First-principles data

perovskite SrTiO3 with 1 Sr replaced by Ba and 1 Ti by Hf in a supercell of 8 formula units, one quasi-random cell, stress-free, space group R3, pseudocubic axes a ≤ b ≤ c
functional: DFT-LDA
remark: the same calculation in r2SCAN+rVV10 missed its lab check; the cell is polar, so this may be a frozen ferroelectric's response; omits the quantum motion that keeps real SrTiO3 non-polar
soft-mode frequency along a: 84 cm-1
soft-mode frequency along b: 84 cm-1
soft-mode frequency along c: 84 cm-1
soft-mode share of the ionic permittivity along a: 0.13
soft-mode share of the ionic permittivity along b: 0.13
soft-mode share of the ionic permittivity along c: 0.13

RP-type layered perovskite Sr3Hf2O7, (001) film strained biaxially by 0%, Cmc2₁ symmetry, a_RP ≤ b_RP in the ideal Ruddlesden-Popper cell
functional: GGA-PBEsol
remark: the same calculation in r2SCAN+rVV10 missed its lab check; r2SCAN+rVV10 missed a lab check of how strain shifts anatase's soft mode
soft-mode frequency along a: 93 cm-1
soft-mode frequency along b: 93 cm-1
soft-mode share of the ionic permittivity along a: 0.10
soft-mode share of the ionic permittivity along b: 0.10

perovskite-phase BaTiO3 with 2 sodium substituted for barium and 1 oxygen vacancy for every 8 formula units, cell relaxed to zero stress, most favorable configuration found, in space group Pm, pseudocubic coordinate system with a ≤ b ≤ c
functional: r2SCAN+rVV10
remark: this method missed its lab check; the cell is polar, so this may be a frozen ferroelectric's response; its force constants are noisier than usual
soft-mode frequency along a: 26 cm-1
soft-mode frequency along b: 87 cm-1
soft-mode frequency along c: 339 cm-1
soft-mode share of the ionic permittivity along a: 0.78
soft-mode share of the ionic permittivity along b: 0.14
soft-mode share of the ionic permittivity along c: 0.37

perovskite BaTiO3 with 4 Ba replaced by Bi and 4 Ti by Sc in a supercell of 8 formula units, Cc structure, single quasi-random supercell, no applied stress, pseudo-cubic axes a, b, c from shortest to longest
functional: GGA-PBEsol
remark: the same calculation in r2SCAN+rVV10 missed its lab check; the cell is polar, so this may be a frozen ferroelectric's response
soft-mode frequency along a: 125 cm-1
soft-mode frequency along b: 125 cm-1
soft-mode frequency along c: 177 cm-1
soft-mode share of the ionic permittivity along a: 0.18
soft-mode share of the ionic permittivity along b: 0.18
soft-mode share of the ionic permittivity along c: 0.08

rutile-type TiO2 with 1 substitutional Ga on the Ti sublattice and 1 interstitial Li per 16-formula-unit cell, space group Cm, lowest-energy configuration sampled, fully relaxed at zero pressure, a ≤ b in the parent rutile frame
functional: DFT-LDA
remark: the same calculation in r2SCAN+rVV10 missed its lab check; the rutile cell can't hold a distortion that may lower it; undoped rutile TiO2 comes out much too soft
soft-mode frequency along a: 131 cm-1
soft-mode frequency along b: 82 cm-1
soft-mode frequency along c: 101 cm-1
soft-mode share of the ionic permittivity along a: 0.17
soft-mode share of the ionic permittivity along b: 0.14
soft-mode share of the ionic permittivity along c: 0.16

Bi/Li-substituted SrHfO3 in the perovskite structure (1 Sr-site Bi and 1 Sr-site Li per 8 f.u.), cell relaxed to zero stress, most favorable configuration found, in space group Pm, pseudocubic coordinate system with a ≤ b ≤ c
functional: GGA-PBEsol
remark: the same calculation in r2SCAN+rVV10 missed its lab check; the cell is polar, so this may be a frozen ferroelectric's response
soft-mode frequency along a: 61 cm-1
soft-mode frequency along b: 182 cm-1
soft-mode frequency along c: 30 cm-1
soft-mode share of the ionic permittivity along a: 0.24
soft-mode share of the ionic permittivity along b: 0.12
soft-mode share of the ionic permittivity along c: 0.65

Ge-substituted perovskite BaZrO3 (1 Ge on Zr sites per 8 formula units), stress-free C2/m crystal, a ≤ b ≤ c along the pseudocubic cell edges
functional: GGA-PBEsol
remark: the same calculation in r2SCAN+rVV10 missed its lab check; its symmetry isn't settled
soft-mode frequency along a: 111 cm-1
soft-mode frequency along b: 109 cm-1
soft-mode frequency along c: 109 cm-1
soft-mode share of the ionic permittivity along a: 0.43
soft-mode share of the ionic permittivity along b: 0.21
soft-mode share of the ionic permittivity along c: 0.21

Ruddlesden-Popper Sr5Ti4O13 with 1 Zr for Ti in 2 formula units, stress-free, space group C2, the ideal Ruddlesden-Popper cell's axes a ≤ b
functional: r2SCAN+rVV10
remark: this method missed its lab check; functionals disagree on whether it's polar
soft-mode frequency along a: 30 cm-1
soft-mode frequency along b: 30 cm-1
soft-mode frequency along c: 118 cm-1
soft-mode share of the ionic permittivity along a: 0.22
soft-mode share of the ionic permittivity along b: 0.53
soft-mode share of the ionic permittivity along c: 0.21

perovskite-type KTaO3, (110) film at 0% biaxial strain, space group Pm-3m, pseudocubic axes a ≤ b
functional: r2SCAN+rVV10
remark: this method missed its lab check; r2SCAN+rVV10 missed a lab check of how strain shifts anatase's soft mode; the soft mode is very sensitive to the pseudopotentials
soft-mode frequency along a: 87 cm-1
soft-mode frequency along b: 87 cm-1
soft-mode frequency along c: 89 cm-1
soft-mode share of the ionic permittivity along a: 0.95
soft-mode share of the ionic permittivity along b: 0.95
soft-mode share of the ionic permittivity along c: 0.95

rutile TiO2 with 3 Ti replaced by V and 1 by Li in a supercell of 16 formula units, space group Cm, lowest-energy configuration sampled, fully relaxed at zero pressure, a ≤ b in the parent rutile frame
functional: DFT-LDA
remark: the same calculation in r2SCAN+rVV10 missed its lab check; functionals disagree on whether it's polar; the cell is polar, so this may be a frozen ferroelectric's response; undoped rutile TiO2 comes out much too soft
soft-mode frequency along a: 44 cm-1
soft-mode frequency along b: 44 cm-1
soft-mode frequency along c: 98 cm-1
soft-mode share of the ionic permittivity along a: 0.50
soft-mode share of the ionic permittivity along b: 0.50
soft-mode share of the ionic permittivity along c: 0.19

anatase TiO2 with 3 B for Ti and 1 interstitial B in 12 formula units, lowest arrangement found, stress-free, space group P1, the ideal anatase cell's axes a ≤ b
functional: DFT-LDA
remark: the same calculation in r2SCAN+rVV10 missed its lab check
soft-mode frequency along a: 462 cm-1
soft-mode frequency along b: 424 cm-1
soft-mode frequency along c: 424 cm-1
soft-mode share of the ionic permittivity along a: 0.19
soft-mode share of the ionic permittivity along b: 0.13
soft-mode share of the ionic permittivity along c: 0.09

anatase TiO2 with 1 C for Ti in 16 formula units, stress-free, space group P1, the ideal anatase cell's axes a ≤ b
functional: DFT-LDA
remark: the same calculation in r2SCAN+rVV10 missed its lab check; the cell is polar, so this may be a frozen ferroelectric's response
soft-mode frequency along a: 262 cm-1
soft-mode frequency along b: 253 cm-1
soft-mode frequency along c: 340 cm-1
soft-mode share of the ionic permittivity along a: 0.10
soft-mode share of the ionic permittivity along b: 0.13
soft-mode share of the ionic permittivity along c: 0.28

(110) SrTiO3/CaTiO3 perovskite SL, period of 2 + 2 cation planes, relaxed to zero stress, P-1 symmetry, axes a_pc ≤ b_pc
functional: DFT-LDA
remark: the same calculation in r2SCAN+rVV10 missed its lab check; omits the quantum motion that keeps real SrTiO3 non-polar
soft-mode frequency along a: 98 cm-1
soft-mode frequency along b: 93 cm-1
soft-mode frequency along c: 61 cm-1
soft-mode share of the ionic permittivity along a: 0.52
soft-mode share of the ionic permittivity along b: 0.69
soft-mode share of the ionic permittivity along c: 0.67

anatase TiO2 with 2 La for Ti and 1 W for Ti in 8 formula units, lowest arrangement found, stress-free, space group P1, the ideal anatase cell's axes a ≤ b
functional: GGA-PBEsol
remark: the same calculation in r2SCAN+rVV10 missed its lab check; the anatase cell is probably only metastable; the anatase cell is partly reconstructed
soft-mode frequency along a: 484 cm-1
soft-mode frequency along b: 170 cm-1
soft-mode frequency along c: 122 cm-1

RP-type layered perovskite Ca4Hf3O10, epitaxial (001) film at +2% misfit strain, P21/c symmetry, axes referred to the undistorted Ruddlesden-Popper cell, a ≤ b
functional: DFT-LDA
remark: the same calculation in r2SCAN+rVV10 missed its lab check; the Ruddlesden-Popper cell can't hold tilts that may lower it; r2SCAN+rVV10 missed a lab check of how strain shifts anatase's soft mode
soft-mode frequency along a: 157 cm-1
soft-mode frequency along b: 157 cm-1
soft-mode frequency along c: 122 cm-1
soft-mode share of the ionic permittivity along a: 0.15
soft-mode share of the ionic permittivity along b: 0.15
soft-mode share of the ionic permittivity along c: 0.14

Ruddlesden-Popper Ba4Hf3O10, (001) film at 0% biaxial strain, space group I4/mmm, the ideal Ruddlesden-Popper cell's axes a ≤ b
functional: r2SCAN+rVV10
remark: this method missed its lab check; r2SCAN+rVV10 missed a lab check of how strain shifts anatase's soft mode
soft-mode frequency along a: 114 cm-1
soft-mode frequency along b: 114 cm-1
soft-mode frequency along c: 126 cm-1
soft-mode share of the ionic permittivity along a: 0.35
soft-mode share of the ionic permittivity along b: 0.35
soft-mode share of the ionic permittivity along c: 0.29

perovskite-phase SrZrO3 with 2 erbium substituted for zirconium and 1 oxygen vacancy for every 8 formula units, cell relaxed to zero stress, most favorable configuration found, in space group Pm, pseudocubic coordinate system with a ≤ b ≤ c
functional: DFT-LDA
remark: the same calculation in r2SCAN+rVV10 missed its lab check; the cell is polar, so this may be a frozen ferroelectric's response
soft-mode frequency along a: 61 cm-1
soft-mode frequency along b: 216 cm-1
soft-mode frequency along c: 66 cm-1
soft-mode share of the ionic permittivity along a: 0.15
soft-mode share of the ionic permittivity along b: 0.20
soft-mode share of the ionic permittivity along c: 0.11

rock-salt SrO with 2 Be for Sr in 16 formula units, one quasi-random cell, stress-free, space group P-1, pseudocubic axes a ≤ b ≤ c
functional: GGA-PBEsol
remark: the same calculation in r2SCAN+rVV10 missed its lab check
soft-mode frequency along a: 206 cm-1
soft-mode frequency along b: 176 cm-1
soft-mode frequency along c: 205 cm-1
soft-mode share of the ionic permittivity along a: 0.25
soft-mode share of the ionic permittivity along b: 0.17
soft-mode share of the ionic permittivity along c: 0.25

perovskite CaTiO3 with 2 Ca replaced by Bi and 2 Ti by Sc in a supercell of 8 formula units, one quasirandom arrangement, vanishing stress tensor, sp. gr. P1, pseudocubic directions labeled so that a ≤ b ≤ c
functional: r2SCAN+rVV10
remark: this method missed its lab check; the perovskite cell's tilts and polarity may come from its cation order; the cell is polar, so this may be a frozen ferroelectric's response
soft-mode frequency along a: 107 cm-1
soft-mode frequency along b: 165 cm-1
soft-mode frequency along c: 100 cm-1
soft-mode share of the ionic permittivity along a: 0.19
soft-mode share of the ionic permittivity along b: 0.16
soft-mode share of the ionic permittivity along c: 0.29

rutile TiO2 codoped with 2 Al_Ti and 1 Mo_Ti per 16 f.u., lowest-energy supercell configuration found, free of stress, orthorhombic Fmm2, axes of the undistorted rutile cell, a ≤ b
functional: DFT-LDA
remark: the same calculation in r2SCAN+rVV10 missed its lab check; functionals disagree on whether it's polar; undoped rutile TiO2 comes out much too soft
soft-mode frequency along a: 48 cm-1
soft-mode frequency along b: 48 cm-1
soft-mode frequency along c: 95 cm-1
soft-mode share of the ionic permittivity along a: 0.30
soft-mode share of the ionic permittivity along b: 0.30
soft-mode share of the ionic permittivity along c: 0.22

perovskite BaTiO3 with 1 Ta for Ti and 1 N for O in 8 formula units, lowest arrangement found, stress-free, space group Cm, pseudocubic axes a ≤ b ≤ c
functional: GGA-PBEsol
remark: the same calculation in r2SCAN+rVV10 missed its lab check; the cell is polar, so this may be a frozen ferroelectric's response
soft-mode frequency along a: 158 cm-1
soft-mode frequency along b: 158 cm-1
soft-mode frequency along c: 160 cm-1
soft-mode share of the ionic permittivity along a: 0.18
soft-mode share of the ionic permittivity along b: 0.18
soft-mode share of the ionic permittivity along c: 0.19

(W + N)-doped rutile TiO2 (16-f.u. cell, 1 Ti replaced with W, 2 O replaced with N), lowest-energy supercell configuration found, free of stress, orthorhombic Fmm2, axes of the undistorted rutile cell, a ≤ b
functional: DFT-LDA
remark: the same calculation in r2SCAN+rVV10 missed its lab check; the cell is polar, so this may be a frozen ferroelectric's response; undoped rutile TiO2 comes out much too soft
soft-mode frequency along a: 54 cm-1
soft-mode frequency along b: 54 cm-1
soft-mode frequency along c: 79 cm-1
soft-mode share of the ionic permittivity along a: 0.35
soft-mode share of the ionic permittivity along b: 0.35
soft-mode share of the ionic permittivity along c: 0.40

rutile-type TiO2 with 1 substitutional Dy on the Ti sublattice and 1 interstitial H per 16-formula-unit cell, most stable ordering identified (P1), optimized at zero stress, undistorted rutile axes labeled so that a ≤ b
functional: DFT-LDA
remark: the same calculation in r2SCAN+rVV10 missed its lab check; the rutile cell can't hold a distortion that may lower it; the cell is polar, so this may be a frozen ferroelectric's response; undoped rutile TiO2 comes out much too soft
soft-mode frequency along a: 160 cm-1
soft-mode frequency along b: 62 cm-1
soft-mode frequency along c: 68 cm-1
soft-mode share of the ionic permittivity along a: 0.29
soft-mode share of the ionic permittivity along b: 0.16
soft-mode share of the ionic permittivity along c: 0.11

In-doped BaTiO3 perovskite with 1 In on Ti sites and 1 interstitial hydrogen per 8 f.u., most stable configuration found, fully relaxed, P1 symmetry, pseudocubic a ≤ b ≤ c
functional: r2SCAN+rVV10
remark: this method missed its lab check; the cell is polar, so this may be a frozen ferroelectric's response
soft-mode frequency along a: 136 cm-1
soft-mode frequency along b: 214 cm-1
soft-mode frequency along c: 166 cm-1
soft-mode share of the ionic permittivity along a: 0.23
soft-mode share of the ionic permittivity along b: 0.10
soft-mode share of the ionic permittivity along c: 0.22

(La, Sc) co-doped Ruddlesden-Popper Sr4Ti3O10 (1 La on Sr sites and 1 Sc on Ti sites per 2 formula units), lowest-energy arrangement found, stress-free, in P1, axes from the undistorted RP structure with a ≤ b
functional: DFT-LDA
remark: the same calculation in r2SCAN+rVV10 missed its lab check; the Ruddlesden-Popper cell can't hold tilts that may lower it; the cell is polar, so this may be a frozen ferroelectric's response
soft-mode frequency along a: 114 cm-1
soft-mode frequency along b: 114 cm-1
soft-mode frequency along c: 190 cm-1
soft-mode share of the ionic permittivity along a: 0.17
soft-mode share of the ionic permittivity along b: 0.13
soft-mode share of the ionic permittivity along c: 0.14